First-principles data

hafnium carbodiimide (space group No. 10) by r2SCAN+D4 → cell volume per atom 15.3 A^3/atom
CaTl2Pb (space group No. 99) by r2SCAN meta-GGA → cell volume per atom 28.6 A^3/atom
BiMg3Br3 (space group Pm-3m) by r2SCAN+rVV10 → cell volume per atom 26.5 A^3/atom
ThCu2Si2 (space group I4/mmm) by DFT (PBEsol) → cell volume per atom 16.2 A^3/atom
CsNa2Cu3As2 (space group No. 166) by r2SCAN+rVV10 → cell volume per atom 23.4 A^3/atom
Mg2CdIn (space group No. 139) by r2SCAN meta-GGA → cell volume per atom 21.9 A^3/atom
KLiBr2 (space group No. 63) by r2SCAN+rVV10 → cell volume per atom 28.6 A^3/atom
MgTiCl6 (space group No. 148) by r2SCAN+rVV10 → cell volume per atom 22.0 A^3/atom